When trigonal NbMoSi₂C₄ (P3m1) (under 4 GPa pressure) is calculated with TASK, the calculated band gap is 0.00 eV.
When tetragonal CdSn₃ (I4/mmm) is calculated with HSE06 hybrid DFT, the calculated band gap is 0.00 eV.